Calculated properties

MoLiAsS (space group R3m) was studied in AFQMC on cohesion (with the RPA's size correction), where its E_coh (AFQMC) equals 4.48 eV/atom.
GaZnON (space group Pmc21) was studied in AFQMC on cohesion (with the RPA's size correction), where its E_coh (AFQMC) equals 4.11 eV/atom and its relative correlation contribution to the cohesive energy equals 45 %.
Within AFQMC on cohesion (with the RPA's size correction), PbGe2O6 (space group P-31m) is found to have an E_coh (AFQMC) of 4.69 eV/atom and a relative correlation contribution to the cohesive energy of 49 %.
GaMg3N3 (space group C2/m) was studied in AFQMC on cohesion (with the RPA's size correction), where its E_coh (AFQMC) equals 4.01 eV/atom and its relative correlation contribution to the cohesive energy equals 44 %.